compound & system & method & remark & Arrhenius activation energy of the reaction from the adsorbed state (250 °C) [eV] & log10 of the rate constant of the reaction from the adsorbed state in s⁻¹ (250 °C) & log10 of the reverse rate constant in s⁻¹ (250 °C) & log10 of the reaction probability per collision (250 °C) \\
\hline
α-cristobalite SiO$_2$(101) surface with a single-silanol density of 4.9 nm⁻² & reaction O-H* + Ru(EtCp)2 → O-Ru(EtCp)* + EtCpH (Ru(EtCp)2 = bis(ethylcyclopentadienyl)ruthenium) at a full inhibitor layer of (dimethylamino)trimethylsilane (bound by SiMe3(NMe2) + H* → SiC3H9* + C2H7N; 2.5 per nm²), 1.63 nm² surface unit cell, gas-phase pressure of 10 Pa & transition-state theory on ωB97M-V//r²SCAN+rVV10 & not checked against measurements; a higher saddle may lie on the way; with estimated vibrations & 3.89 & -26.4 & 5.7 & -38.8 \\